First-principles data

According to r2SCAN molecular dynamics, one impact of a neutral 25 eV Ar atom on clean amorphous Al₂O₃ surface (0° off-normal, 0 K slab, initial line of flight 0.79 Å from O (z = 0.6 Å) and 0.88 Å from Al (z = 1.2 Å), depth z positive into the slab from the outermost host atom) (remark: one trajectory, not a mean; a learned potential made the glass) has a kinetic energy of the projectile (at 56.5 fs) of 1.54 eV, a kinetic energy of the projectile (at 78 fs) of 1.67 eV, a kinetic energy of the projectile (at 99.2 fs) of 1.71 eV, a kinetic energy of the projectile (at 122.4 fs) of 1.71 eV, a kinetic energy of the projectile (at 143.9 fs) of 1.72 eV and a kinetic energy of the projectile (at 167 fs) of 1.72 eV.